Simulation summary

Compound, System, Method, Remark, Isotropic hyperfine coupling constant of ¹⁷⁷Hf [MHz], b(¹⁷⁷Hf) in A∥ = a + 2b [MHz]
monoclinic hafnium dioxide, "vacancy–carbon defect pair (VO–CO), charge -1, spin 1/2, on the O site with 4 Hf at a mean 2.20 Å and the O site with 3 Hf at a mean 2.08 Å, about C1 symmetry, nucleus: Hf with 5 O at 2.09 to 2.20 Å and 1 C at 2.11 Å, 4.1 Å from the atom with the most spin", r²SCAN on HSE06 geometries, "hardly checked against measurements for such a metal; the orbital term is left out, and may be large; the isotropic part lacks core polarization", 22.9, 3.90